Simulation summary

bismuth tin selenide (BiSnSe3) (P2_1/m, monoclinic) / linear response in PBEsol / electron-phonon coupling constant λ 0.78
intermetallic BaPb (Cmcm, orthorhombic) / linear response in PBEsol / electron-phonon coupling constant λ 0.22
lithium palladium hydride (Li2Pd2H3) (Cmmm, orthorhombic) / linear response in PBEsol / electron-phonon coupling constant λ 0.45
titanium molybdenum carbide (TiMoC2) (I4_1/amd, tetragonal) / linear response in PBEsol / electron-phonon coupling constant λ 1.26